* cubic Y2O3 (Ia-3), Ge on Y's site, on the Y site with 6 O neighbours at a mean 2.28 Å, net spin 0 μB at charge -1 and 1 μB at charge -2, in a metastable form at charge -1: HISS (remark: this method missed its lab check) ε(-/2-) − Ev 5.55 eV, Ec − ε(-/2-) 0.87 eV
* bixbyite indium oxide (Ia-3, no. 206), O-site As, overall spin moment 1 μB when the defect charge is +4, 0 μB when it is +3: DD-r2SCAN (remark: it has rearranged away from the named sites; one charge is never the lowest (negative U); the host also self-traps holes; such values missed their lab check) vertical emission energy for radiative hole capture at charge state +3 0.93 eV, optical ionization energy (vertical) for hole detrapping from charge +4 2.98 eV
* α-cristobalite SiO2(101) slab bearing 4.9 single silanols (≡Si-OH) per square nanometer of surface, band of the umbrella of CH3 bonded to C (one mode per cell) at the reacting site after the step O-H* + Hf(MeCp)2Me(OMe) → O-Hf(MeCp)Me(OMe)* + MeCpH, 1.6 nm² surface cell: rev-vdW-DF2 (remark: such values missed their lab check in r2SCAN+rVV10; the product may have lower forms) harmonic frequency 1364 cm^-1
* the gas-phase abstraction Sc(Me-amd)Cp2 + OH → Sc(CH3NC(CH2)NCH3)Cp2 + H2O, Me-amd: N,N'-dimethylacetamidinate: transition-state theory with Eckart tunneling on r2SCAN-D4//ωB97X-D3(BJ) (remark: not checked against measurements) log10 of the bimolecular rate constant in cm³/(molecule·s) at 100 °C (high-pressure limit) -10.0, log10 of the bimolecular rate constant in cm³/(molecule·s) at 200 °C (high-pressure limit) -10.7, log10 of the bimolecular rate constant in cm³/(molecule·s) at 300 °C (high-pressure limit) -11.1, log10 of the bimolecular rate constant in cm³/(molecule·s) at 400 °C (high-pressure limit) -11.4
* polar orthorhombic Hf0.5Zr0.5O2 (space group Pca2_1) with 6.25% of the cations replaced by La and 3.12% of the anions replaced by Cl, stress-free, single Hf15Zr15La2O62Cl2 special quasirandom structure, collective polarization reversal through the nonpolar tetragonal intermediate: r²SCAN (remark: not checked against measurements; the tetragonal structure is distorted) polarisation switching barrier 74.8 meV per formula unit, ΔE between final and initial polarization states, E_final − E_initial, with dopants kept on their original sites 37.6 meV per formula unit, Ps = ΔP/2 along the c axis 49.7 μC/cm2
* IrSi (Pnma), Y on Si's site, rich limits set by the pure elements or spontaneous vacancies, ignoring other compounds: PBEsol on r2SCAN geometries (remark: not checked against measurements) Y impurity formation energy in the Ir-rich limit, referenced to bulk Y 0.42 eV, Y impurity formation energy in the Si-rich limit, referenced to bulk Y 1.88 eV
* non-crystalline In–Ga–Zn oxide with [In]:[Ga]:[Zn] = 2:3:1, In atom (bonded to 5 O; 3.89 Å from the defect) at an O vacancy (charge 0; the missing O was bonded to 2 Ga and 1 Zn; nearest metals Ga at 1.6 Å, Ga at 1.7 Å, Zn at 2.7 Å, Ga at 3.4 Å and Zn at 3.5 Å): r²SCAN (remark: not checked against measurements; a learned potential made the glass; with the core hole its sign may differ) ΔEB(In 1s, initial state) with respect to the pristine-film In average -0.05 eV, initial-state indium 1s core-electron binding energy minus that of the same atom without the defect 0.03 eV
* aqueous-phase B–O bond breaking in the B(OH)F-OSi(OH)3 borosilicate-glass cluster model by anionic HF2⁻ with NH4⁺, 3 more waters included explicitly, 1 mol dm⁻³ etchant with its components already associated, proceeds associatively: LC-ωPBE-D3(BJ)/SMD//B3LYP-D4 (remark: this method missed its lab check; the change with temperature is unreliable; rough, as its top isn't a saddle) decadic logarithm of the Eyring–Polanyi rate per bond in s⁻¹ at 80 °C with the pre-formed etchant complex at 1 mol dm⁻³ 4.5
* self-trapped holes (a peroxide at charge +2) in amorphous In-Ga-Zn oxide (In:Ga:Zn = 5:1:3), charge +2, as a peroxide ion, with O bonded to In at 2.13 Å, In at 2.35 Å, In at 2.49 Å, In at 2.59 Å, and O bonded to In at 2.21 Å, In at 2.29 Å, In at 2.34 Å: r²SCAN (remark: a learned potential made the glass; the holes would rather be in the valence band) r(O–O) 1.483 Å, highest local vibrational mode frequency of the defect (harmonic, frozen host) 892 cm^-1, avg. Bader charge per atom of that O -0.72 e
* Ge(001) with an overlayer of HfO2, O atom (bonded to 3 Hf at 2.06 to 2.26 Å; 4.0 Å from the defect's centre; 3.0 Å into the amorphous HfO2 from the interface) at a Ge dangling bond (backed by three Ge) with added Cl (charge 0; 0.2 Å into the amorphous HfO2 from the interface) in a stack: HSE06 (remark: one small model of the interface; includes a wider rearrangement of the stack) oxygen partial atomic charge (IAO scheme, ground state) -0.82 e
* shorted parallel-plate capacitor made of (0001)-oriented WZ AlN and (111)-oriented, titanium-terminated TiN electrodes, 8 cation planes thick, rock-salt TiN strained to fit the film, abrupt single-domain model, with 2/3 N added for each outermost cation at its top interface, polarized away from the top interface: r2SCAN+rVV10 (remark: not checked against measurements; an electrode reconstructed) internal electric field along the film normal (positive along the polarization) -3.5 MV/cm
* overall reaction Ni(CO)4(g) + 2 SiH3N(CH3)2(g) = NiSi2(s) + 2 HN(CH3)2(g) + 4 CO(g) + 2 H2(g): ωB97M-V with measured sublimation enthalpies and rev-vdW-DF2's formation energy of the solid (remark: this method missed its lab check) enthalpy change of the reaction at 298 K 0.09 eV
* A-lanthanum oxide, La-site Co, charge -1, spin 3/2, about C3v symmetry, nucleus: La with 7 O at 2.37 to 2.84 Å, 3.92 Å from the atom with the most spin, mean of 6 alike: DD-PBE0 on HSE06 geometries (remark: hardly checked against measurements for such a metal; the isotropic part lacks core polarization) A_iso(¹³⁹La) 2.35 MHz, anisotropic ¹³⁹La hyperfine coupling constant b (A∥ = a + 2b) 0.33 MHz
* otherwise clean Ge(001)-2×1, reaction CH3* → CH2* + H* (decomposition of an adsorbed fragment; the group's H moves to a surface Ge atom that is three or more bonds from its site) at the two atoms of one dimer (Ge-CH3 and Ge-H), 2.56 nm² cell: HSE06-D3(BJ)//r2SCAN+rVV10 (remark: not checked against measurements; other bonds change too) reaction energy (ΔE_rxn) 1.02 eV
* one additional Cl atom incorporated in an amorphous TaC matrix, in one cell, at the most stable site, with nearby atoms Ta 2.57, Ta 2.62, Ta 2.73, C 2.79, Ta 2.81, C 2.85, C 2.89, C 2.94, Ta 3.15 Å away, without zero-point energy: PBEsol on rescaled r2SCAN geometries (remark: not checked against measurements; the glass itself settled at a site, which makes this unsure; a cell of the glass isn't fully settled; a most stable site has a host atom moved to another place, and a lower one may have been missed; a learned potential made the glass) solution energy per atom at the energetically most favourable site, relative to Cl2(g) -1.64 eV
* HfZrO4 (Pc), Sr on Hf's site, net spin 1 μB at charge +1 and 0 μB at charge 0: HISS + one-dimensional multiphonon theory with HSE06 coupling (remark: the same atoms are lower as another defect; the host also self-traps holes; such values missed their lab check badly, and real capture can be far faster) σp(T = 300 K) for direct multiphonon capture of a hole at a defect of charge 0 1.5e-14 cm²
* W substituting for Si at the (101) twin boundary in MnP-type NiSi, substituting for Si 1.8 Å from the boundary plane, one solute atom per 1.01 nm²: r²SCAN (remark: not checked against measurements) E_seg relative to a substitutional site in bulk NiSi (negative if bound) -0.85 eV
* GaAlSb2 (P-4m2), interstitial P, an ordered alloy: DD-RSH-CAM (remark: a lower state may be missing; a charge may not be stable; this method missed its lab check on levels) E_ZPL (electron capture, initial charge 0) 0.68 eV, lattice reorganization energy λ (e⁻ capture, initial q = 0) 0.15 eV, mean phonon energy ħω for electron capture at q = 0 25 meV, lower bound to the Huang-Rhys S factor for electron capture at a centre in charge state 0 6.3, classical barrier for electron capture by multiphonon emission at a center of charge 0 0.45 eV, luminescence band maximum for radiative capture of an electron by the defect with charge 0 0.53 eV
* vapor-phase silylation Ir(acac)(1,5-cod) + SiH2Cl2 → Ir(SiHCl2)(1,5-cod) + Hacac, Hacac: acetylacetone (enol), acac: acetylacetonate, cod: 1,5-cyclooctadiene: ωB97M-V//ωB97X-D3(BJ) (remark: not checked against measurements; an atom bridges the metal and another atom in the product) 298 K reaction enthalpy 104.0 kJ/mol, reaction Gibbs energy ΔrG at 100 °C and 1 bar 91.7 kJ/mol, reaction Gibbs energy ΔrG at 200 °C and 1 bar 88.6 kJ/mol, reaction Gibbs energy ΔrG at 300 °C and 1 bar 85.5 kJ/mol, reaction Gibbs energy ΔrG at 400 °C and 1 bar 82.4 kJ/mol
* the reactant complex of the gas-phase ligand exchange ScCp2Cl + AlH3 → ScHCpCl + AlH2Cp, singlet: ωB97M-V//ωB97X-D3(BJ) (remark: not checked against measurements) enthalpy relative to the separated reactants at 298 K -156.7 kJ/mol
* the aqueous cleavage of the Si-Si bond of Si(OH)F-Si on an edge of a ten-atom cage cut from silicon and capped with H, as on a (100) face (a cluster model of silicon) by water (helped by H3PO4), 3 further explicit waters, etchant at 1 mol/L, associative path: LC-ωPBE-D3(BJ)/SMD//B3LYP-D4 (remark: this method missed its lab check; the change with temperature is unreliable) common logarithm of the transition-state theory (TST) rate per bond per second in 1 molar etchant at 80 °C -4.0, common logarithm of the transition-state theory (TST) rate per bond per second in 1 molar etchant at 160 °C -2.9
* zirconia (P2_1/c, no. 14), monoclinic baddeleyite phase, a < b < c, β = 99°, sheared on the (011) plane in the [100] direction, other stresses relaxed to zero: RPBE (remark: not checked against measurements; the functionals may not fail in the same way) engineering shear strain γm corresponding to the stress maximum 9.3 %
* Ti(C6H6)2 surface species on C54-TiSi2(131) with Si and Ti in the outermost layer (axis lengths a < b < c): detailed balance with unit sticking on r2SCAN+rVV10//rev-vdW-DF2 (remark: the same calculation in rev-vdW-DF2 missed its lab check on binding energies) log10 of the desorption rate constant in s⁻¹ at 200 °C 1.6, log10 of the desorption rate constant in s⁻¹ at 300 °C 4.2, log10 of the desorption rate constant in s⁻¹ at 400 °C 6.0
* substitutional Re on the Hf site in amorphous Hf41Si11N48, sample mean, one value per site: RPBE on r2SCAN geometries (remark: not checked against measurements; a learned potential made the glass; some hops don't start from their lowest state; sites were chosen for an easy hop of the host's atom) E_bind to an adjacent Hf vacancy (> 0 for attraction) -0.51 eV
* β-Ga2O3 (C2/m), Nb on Ga's site, octahedral Ga site, charge +1, 1 unpaired electron: r²SCAN distance from Nb to each of its 5th through 6th closest O neighbors 2.16 Å, Nb–O stretching force constant for the 5th to 6th nearest O atoms 4.1 eV/Å²
* clean Cu2O(111), C atom (in C3H7Cl2Si; bonded to 3 H and C) of reacted Si(nPr)Cl3 (split into C3H7Cl2Si (on Cu and O) and Cl (on Cu)), surface concentration Γ = 0.81 nm⁻²: r2SCAN on r2SCAN+rVV10 geometries (remark: another termination may be more stable; the surface is metastable, as it has a lower form; includes a rearrangement of the slab; other products may be lower) ground-state q_Bader(C) -0.06 e, final-state Bader charge of C, including the core-hole charge -1.13 e, ΔN_Bader of the adsorbate (core-hole state minus ground state, overestimates charge transfer) 0.14
* Al7BN8 (Cm, no. 8), Ag interstitial, atomically ordered alloy: r²SCAN (remark: this charge state isn't settled) QTAIM charge of the Ag atom with the defect in the +4 charge state 0.34 e, QTAIM charge of the Ag atom with the defect in the +2 charge state 0.47 e, QTAIM charge of the Ag atom with the defect in the +1 charge state 0.22 e, QTAIM charge of the Ag atom with the defect in the 0 charge state 0.25 e, QTAIM charge of the Ag atom with the defect in the -1 charge state -0.16 e
* GeS2 in non-crystalline form, reaction S-S + H2O → S-OH + H-S of one molecule with one S-S bond, single 2.06 Å S–S bond, a low-TS choice, attacked S linked to 1 S and 1 Ge, leaving S linked to 1 S and 1 Ge at an angle of 106° to the bond: r2SCAN+rVV10 (remark: this method missed its lab check on reaction energies; a learned potential made the glass) ΔG of reaction at 25 °C, 1 bar per gas 1.23 eV, ΔG of reaction at 400 °C, 1 bar per gas 1.83 eV, ΔG of reaction at 900 °C, 1 bar per gas 2.57 eV
* Ru(0001) with hcp-site O at one-quarter-monolayer coverage in a (2×2) arrangement, gain peak (mostly the rock of CH3 bonded to N; the 3rd highest in wavenumber of 3 such) in the infrared difference spectrum (after less before, reacting groups only, field normal to the surface, 20 cm-1 line width) of the step Ti(NMe2)4 → Ti(NMe2)3* + NMe2*, 1.0 nm² surface cell: r2SCAN+rVV10 (remark: not checked against measurements; the product may have lower forms) IR intensity gain per cell, expressed as a single line of equal peak height 3.0 km/mol
* non-crystalline In–Ga–Zn oxide with [In]:[Ga]:[Zn] = 1:3:6, O atom (bonded to 1 In, 1 Ga and 2 Zn; to 1 In, 1 Ga and 1 Zn without the defect; 2.96 Å from the defect) at an O vacancy (charge +2; the missing O was bonded to 1 In and 3 Zn; nearest metals Zn at 2.0 Å, Zn at 2.0 Å, In at 2.4 Å, Zn at 2.5 Å and Zn at 2.9 Å): r²SCAN (remark: such values missed their lab check; a learned potential made the glass; the sign means little, as η is near 1) ¹⁷O quadrupole coupling C_Q (eQV_zz/h) -3.31 MHz, quadrupolar asymmetry 0.96
* Mg/Mo co-substituted Pca2₁ HfO2 (Mg on 3.12% of cation sites, Mo on 3.12% of cation sites), stress-free, one Hf30MgMoO64 SQS, monodomain, 1 = long axis, 3 = polarization direction with fluorite as the nonpolar reference: LDA (remark: not checked against measurements) piezoelectric tensor component e33 -1.48 C m⁻², piezoelectric tensor component e31 -1.55 C m⁻², piezoelectric tensor component e32 -1.41 C m⁻², piezoelectric tensor component e15 -0.20 C m⁻², piezoelectric tensor component e24 0.73 C m⁻²
* WCl5 + H2O2 → W(OOH)Cl4 + HCl protolysis transition state in the gas phase, S = 1/2 pathway: ωB97X-D3(BJ) modulus of the imaginary frequency ω‡ 776 cm^-1, sum of Hirshfeld charges on the atoms of the first reactant 0.00 e, summed atomic spin populations Σρ_spin of the reactant 1 fragment 0.98